Computed values

N$_2$H$_4$(ad) → 2 NH$_2$(ad) on Mo(110) (NH precoverage: 7.1 nm⁻²), simulation cell of 1.12 nm² in the surface plane
functional: r2SCAN+rVV10//rev-vdW-DF2
remark: the same calculation in rev-vdW-DF2 missed its lab check on clean surfaces' barriers; the layer has a lower arrangement that the search missed; the search may have missed a lower arrangement of the layer; any barrier to entering the layer is left out
energy of the activated complex relative to the reactant in the gas phase: -0.70 eV